Within LDA, v_S[0] (site 4 of 4) in SSeZr (P3m1, #156) (cell size N_atoms = 36) (remark: doubtful: the moment doesn't fit the electron count, so bands are partly filled on this k-mesh) is found to have a total spin magnetic moment of the cell of 0.870 Bohr magnetons and a maximum site-projected spin moment of 0.138 Bohr magnetons.
La_Sc (14-fold site) in Ru4Sc3V (P4/mmm, #123) (on 1 of 12 sublattice sites) was studied in LDA, where its density of electronic states g(E) within roughly 0.4 eV on either side of the Fermi level equals 0.633 states/eV per atom.